First-principles data

r2SCAN+rVV10 run on MeOH adsorbed on β-Si3N4(10-10) with 4.5 NH2 and 4.5 NH per nm², coverage 0.76 per nm², intact finished: net QTAIM charge of the adsorbate = -0.05 e, E_vac(after adsorption) − E_vac(before adsorption) = 0.15 eV
HSE06 on r2SCAN geometries run on amorphous In-Zn-O with In:Zn = 1:2, Zn atom (bonded to 4 O; 3.79 Å from the defect) at interstitial H (charge -1; as H on metal; nearest metals Zn at 1.8 Å, In at 2.0 Å, Zn at 2.8 Å, Zn at 3.0 Å and In at 3.0 Å) (remark: such values missed their lab check; a learned potential made the glass; usually not the lowest form at this charge) finished: ⁶⁷Zn C_Q = -13.1 MHz
LAK on r2SCAN geometries run on amorphous In-Ga-O with In:Ga = 1:1, O atom (bonded to 2 In and 1 Ga; 3.48 Å from the defect) at an O vacancy (charge +2; the missing O was bonded to 3 Ga; nearest metals Ga at 2.2 Å, Ga at 2.2 Å, Ga at 2.8 Å, Ga at 2.9 Å and Ga at 3.5 Å) (remark: such values missed their lab check; a learned potential made the glass) finished: ¹⁷O quadrupole coupling constant (C_Q) = 4.58 MHz
DD-PBE0 on HSE06 geometries run on cubic yttria, vacancy-Al pair (V_O–Al_Y), charge +1, spin 1/2, on the Y site with 6 O at a mean 2.28 Å, about C1 symmetry, nucleus: Y with 5 O at 2.21 to 2.37 Å, with the most spin (remark: hardly checked against measurements for such a metal; the orbital term is left out, and may be large; the isotropic part lacks core polarization) finished: ⁸⁹Y Fermi contact coupling a_iso = -84.9 MHz, anisotropic ⁸⁹Y hyperfine parameter b (A∥ = a + 2b) = -6.03 MHz
r²SCAN run on amorphous-phase In2O3, O vacancy holding two H (charge +2) (remark: not checked against measurements; a learned potential made the glass; with the core hole its sign may differ) finished: 1σ dispersion of the initial-state O 1s binding energy shift among 7 sites, averaged per site over O within 4 Å of the defect excluding hydroxyls, relative to the same atoms without the defect = 0.05 eV
HSE06-D3(BJ)//r2SCAN+rVV10 run on non-crystalline InGaZnO4 with 6.9 surface OH per nm², reaction O-SiCl3* + H2O → O-SiCl2(OH)* + HCl (co-reactant's ligand exchange; following O-H* + SiCl4 → O-SiCl3* + HCl; the grafted Si is bonded to one O of the surface), lateral cell area of 1.16 nm² (remark: r2SCAN+rVV10 missed its lab check on barriers; a lower path may exist; one patch of a glass that a learned potential made) finished: barrier height referenced to the adsorbed state = 1.36 eV, transition-state energy relative to the separated reactants = 0.58 eV, activation energy of the reverse reaction starting from the adsorbed products = 1.04 eV
optB86b-vdW on r2SCAN geometries run on TiSi [Pnma], K on Si's site, rich limits set by the pure elements or spontaneous vacancies, ignoring other compounds (remark: not checked against measurements) finished: K impurity formation energy in the Ti-rich limit, referenced to bulk K = 4.95 eV, K impurity formation energy in the Si-rich limit, referenced to bulk K = 6.50 eV
HSE06 + transition-state theory with a kT/h prefactor run on a Ge dangling bond (backed by three Si) near the interface of SiO2 on relaxed Si0.75Ge0.25(001), 0.5 Å into the Si0.75Ge0.25 from interface 2, total charge 0, reaction: Ge-H → bare Ge + H in a nearby bond (remark: one path at one site in one model; more than one step, with one saddle converged; the products have a lower arrangement; this method missed its lab check) finished: log10 of the reverse-reaction rate per second with zero-point vibrational energy correction, 125 °C = 9.6, log10 of the reverse-reaction rate per second with zero-point vibrational energy correction, 400 °C = 11.2
RPBE on r2SCAN geometries run on trigonal V2N (divanadium nitride) [P-31m], vacancy-mediated migration of Hf, at a V lattice site with a paired V vacancy, rich limits bounded by the pure elements or by spontaneously forming vacancies, no competing compounds included (remark: the same calculation in r2SCAN missed its lab check; diffusion in real samples may be far faster) finished: diffusion activation energy at the equilibrium vacancy concentration under V-rich conditions = 4.78 eV, diffusion activation energy at the equilibrium vacancy concentration under N-rich conditions = 3.50 eV
RPA@PBEsol//r2SCAN+rVV10 run on AlN(0001), with three F for every four top Al atoms, after adsorbing 6.0 HF per nm², reaction HF(g) → HF(surface, split or whole), 1.00 nm² cell (remark: not checked against measurements; a rebuilt layer, which a real surface needn't reach; the polar slab has an unscreened field) finished: average ΔE of reaction over the coverage range from zero to the present coverage = -2.08 eV
HSE run on hydrogen interstitial close to the amorphous Al2O3/amorphous SiO2 interface, site in a-Al2O3 at 1.5 Å from interface no. 1, bound to 1 O in the +1 state and to 2 Al in the -1 state (remark: one site in one model; its depth differs with its charge) finished: net magnetic moment (spin only) in charge state +1 = 0.00 μB, distance from the H atom to its nearest bonded neighbor, O, in the +1 charge state = 0.983 Å, IAO charge of the H atom, charge state +1 = 0.38 e
r2SCAN + transition-state theory run on interstitial F in amorphous In-Ga-Zn oxide (In:Ga:Zn = 3:1:1), mean over sites (remark: a learned potential made the glass; not checked against measurements; a lower hop is often missed; one hop doesn't show how mobile it is) finished: log10 of the F jump frequency per second via the lowest-barrier path, q = -1, at 100 °C = 1.3, log10 of the F jump frequency per second via the lowest-barrier path, q = -1, at 250 °C = 4.6, log10 of the F jump frequency per second via the lowest-barrier path, q = -1, at 400 °C = 6.5
r²SCAN run on cubic Mo (molybdenum) [Im-3m], C-H pair (interstitial C and interstitial H), supercell size: 108 sites finished: pair separation r(C–H) for the most stable structure identified = 3.92 Å
binary-encounter-Bethe (BEB) theory on Hartree-Fock orbitals with an ωB97M-V threshold run on gaseous SnI, name: tin monoiodide (remark: this method missed its lab check) finished: total electron-impact ionization cross section at the peak = 10.6 Å²
HSE06//r2SCAN+rVV10 run on GaN(10-10), initially unterminated, after 4.1 N/nm² were exchanged for 3 F each, A = 0.99 nm² per surface cell finished: E_VBM − E_vac for the upper half of the slab = -8.77 eV, E_CBM − E_vac for the slab's top half = -4.93 eV
ωB97M-V//r2SCAN+rVV10 run on HfF4(100) with an extra HfF4 formula unit, ligand transfer F* + Hacac → acac* + HF, which hands acac to the added Hf atom (originally bonded to 6 F), A = 1.52 nm² per surface cell (remark: r2SCAN+rVV10 missed its lab check on barriers; a higher saddle may lie on the way; a lower path may exist) finished: E(TS) − E(adsorbed state) = 1.81 eV, transition-state energy relative to the separated reactants = -0.37 eV, reverse barrier from an intermediate = 1.29 eV
B3LYP-D4/C-PCM run on third intermediate in the aqueous oxidation of the Al-As bond of AlCl2(H2O)-AsH2 (a cluster model of AlAs) by H2O2, 3 further explicit waters, etchant at 1 mol/L, multistep oxidation; at this point: with the bond whole and a new group other than water on the metal finished: Al–As_LG distance (LG: leaving group) = 2.763 Å
r2SCAN+rVV10 run on vitreous WO3, reaction W-O + H2S → W-SH + H-O of one molecule with one W-O bond, attack on the W of an WO5 unit at one 1.94 Å bond chosen for a low saddle point, leaving O shared by 2 W with a bridging angle of 105° (remark: this method missed its lab check on reaction energies; a learned potential made the glass; other bonds change too; its cells are open ones, with large voids; the search is unsure in glasses with a metal; the attacked bond doesn't fully break; counted from a lower form of the glass) finished: product-state energy with the free molecule plus empty glass as the zero of energy (negative = more stable) = -0.76 eV
r2SCAN+rVV10 run on Ge(001) surface with a 2×1 surface unit cell and H termination, reaction SiH3CH3(g) + H* → SiH2CH3* + H2(g) (exchange with a surface group; the two bonds swap partners) at a surface Ge atom, lateral cell area of 2.56 nm² finished: transition-state interatomic distance of the Si–Ge bond made in the reaction = 3.02 Å, TS distance between the two H atoms that become bonded = 0.90 Å, transition-state interatomic distance of the Si–H bond broken in the reaction = 1.75 Å, transition-state interatomic distance of the Ge–H bond broken in the reaction = 2.09 Å, lower bound on the TS imaginary frequency = 816 1/cm
rev-vdW-DF2 run on interstitial N in the subsurface of Si-terminated NbSi2(10-12), least strongly bound atom of the N adlayer (4.9 nm⁻², 5 per cell), lowest-energy site at a depth of 2.15 to 4.3 Å, other adatoms remaining on the surface finished: ν_min(N) (lowest of 3 modes, fixed host) = 345 1/cm, middle of three vibrational eigenfrequencies with only the N atom free to move = 620 1/cm, N local vibrational mode (LVM) frequency, highest of three, host frozen = 794 1/cm
TASK on r2SCAN+rVV10 geometries run on short-circuited Pt(111)/wurtzite Al0.67Sc0.33N(0001)/Pt(111) capacitor, 8 cation planes, zigzag-chain alloy, strained fcc platinum electrodes, atomically sharp interfaces, single domain, Mo interlayer substituting the first metal plane of the top electrode, polarization pointing toward the top electrode (remark: not checked against measurements; an electrode reconstructed) finished: shift of the top interface's electron barrier from the unmodified interface's = -0.86 eV
ωB97M-V//r2SCAN+rVV10 run on H-covered InN(000-1), reaction In(CH3)3(g) + H* → In(CH3)2* + CH4(g) (exchange with a surface group; the molecule's C atom bonds to the surface group's H atom, and the rest of the molecule stays on the surface) at a surface N atom, H on three top atoms in four, 1.30 nm² cell (remark: not checked against measurements) finished: barrier height referenced to the adsorbed state = 1.75 eV, transition-state energy relative to the separated reactants = -0.19 eV, activation energy of the reverse reaction starting from the adsorbed products = 0.69 eV
r2SCAN+rVV10 run on monolayer 1T-SnSe2 (free-standing) containing CH_Se (remark: not checked against measurements) finished: formation energy when neutral (from graphite, H2 gas and solid Se) = 3.21 eV
r2SCAN ΔSCF run on amorphous oxide with a metal composition of In:Ga:Zn = 2:3:1, Ga atom (neighbours O at 1.93, 2.01, 2.05, 2.09 and 2.28 Å; H at 1.54 Å; nearest metal Ga at 3.02 Å; 1.54 Å from the defect) at interstitial H (charge -1; as H on metal; nearest metals Ga at 1.5 Å, Ga at 2.5 Å, Ga at 2.7 Å, In at 2.9 Å and In at 3.2 Å) (remark: not checked against measurements; a learned potential made the glass; usually not the lowest form at this charge; without the cell's charged background, about 0.2 eV higher per unit of positive charge) finished: ΔBE(Ga 2p) relative to the Ga mean in the defect-free film = -0.85 eV